At the PW91 level, Li8O6V (R-3, #148) (remark: doubtful) shows a spin polarisation near the Fermi level of 98.90 %.

According to PBEsol, CoCs2F6Na (Fm-3m, #225) (uniaxial [111] strain of -1%) has a spin polarisation near the Fermi level of -100 %, a largest spin moment on one atom of 3.085 μB, an energy relative to the unstrained cell of 0.286 meV/atom and a uniaxial stress, positive in tension of -0.604 GPa.

At the PBEsol level, a two-dimensional structure of HfO4V shows a spin polarisation near the Fermi level of 100 % and a largest spin moment on one atom of 1.011 μB.

At the SCAN level, Fe2O6PbSn (P4/mmm, #123) (P = 6 GPa) (remark: doubtful) shows a spin polarisation near the Fermi level of 7.78 %.

At the PBEsol level, LiMg6MnO8 (P4/mmm) (-2% biaxial strain in the (100) plane) (remark: doubtful: the average over energy may be far from the value at the Fermi level itself, and can even change the other way) shows a spin polarisation near the Fermi level of 35.90 %.

According to TPSS, O6RuSr2Ti (P4/mbm, #127) (remark: doubtful) has a spin polarisation near the Fermi level of -45.91 % and a largest spin moment on one atom of 1.376 μB.

According to PBE, CrSn2 (P6422, #181) (remark: not the ground state; doubtful) has a spin polarisation near the Fermi level of 12.67 %.

According to PBEsol, a sheet of VSTe has a spin polarisation near the Fermi level of -46.65 % and a largest spin moment on one atom of 0.607 μB.

According to PBE, tetrairon nitride (P-43m, #215) has a spin polarisation near the Fermi level of -45.25 % and a largest spin moment on one atom of 2.009 μB. When Fe4N (γ' antiperovskite, Pm-3m) is measured, the ordered moment is 2.01 μB (for Fe, face-centre site Fe II).

According to PBEsol, BaO6Ru2Sr (P4/mmm, #123) has a spin polarisation near the Fermi level of 5.54 %.

At the RPBE level, cubic perovskite BaRuO3 (Pm-3m) (on the lattice of BaFeO3) shows a spin polarisation near the Fermi level of -2.10 %.

According to PBEsol, Fe3GaP (Pm-3m, #221) has a spin polarisation near the Fermi level of -25.75 % and a largest spin moment on one atom of 1.836 μB.

At the r²SCAN level, LuCo3P2 (P6/mmm) (remark: doubtful) shows a spin polarisation near the Fermi level of 41.84 %.

According to PBEsol, AlMnSn (P4/nmm, #129) (remark: doubtful) has a spin polarisation near the Fermi level of -28.54 %.

According to r²SCAN, Au2GaGd2P (P-6m2, #187) (remark: doubtful) has a spin polarisation near the Fermi level of 49.35 %.

At the PBE level, O6PbRu2Sr (P4/mmm, #123) shows a spin polarisation near the Fermi level of -2.37 %.

According to PBE, AlC2GaMn6 (Fm-3m, #225) (under uniaxial strain of +1.6% in the [111] direction, other dimensions fixed) has a spin polarisation near the Fermi level of -38.92 %, a largest spin moment on one atom of 1.378 μB, an energy relative to the unstrained cell of 2.839 meV/atom and a uniaxial stress, positive in tension of 5.224 GPa.

At the PBEsol level, CrVO4 (Pmn21) (on the lattice of CrNbO4) (remark: doubtful: the average over energy may be far from the value at the Fermi level itself, and can even change the other way) shows a spin polarisation near the Fermi level of 96.44 %.

According to PBE, O3PbRu (R3m, #160) (remark: not the ground state) has a spin polarisation near the Fermi level of -14.24 % and a largest spin moment on one atom of 1.227 μB.

At the PBEsol level, AuCeSn (P63mc, #186) (under uniaxial strain of +2% in the [0001] direction, other dimensions fixed) shows a spin polarisation near the Fermi level of 93.87 %, a largest spin moment on one atom of 0.869 μB, an energy relative to the unstrained cell of 2.313 meV/atom and a uniaxial stress, positive in tension of 1.615 GPa.

At the WC level, CoNO2Sr (P4/mmm, #123) (remark: doubtful) shows a spin polarisation near the Fermi level of -45.75 % and a largest spin moment on one atom of 0.511 μB.

At the PBE level, MgFe2O4 (Fd-3m) (remark: not the ground state) shows a spin polarisation near the Fermi level of 3.84 %.

At the r²SCAN level, B6CrMg2 (P6/mmm, #191) shows a spin polarisation near the Fermi level of 42.75 % and a largest spin moment on one atom of 2.285 μB.

At the PBE level, spinel cobalt orthosilicate ((001)-plane biaxial strain: -3%) shows a spin polarisation near the Fermi level of -97.88 %, a largest spin moment on one atom of 2.526 μB and an energy relative to the unstrained cell of 19.44 meV/atom. Experiment gives unstrained Co2SiO4 (Pnma) an ordered moment of 3.87 μB (single crystal, for Co, Co1 site (4a), neutron diffraction).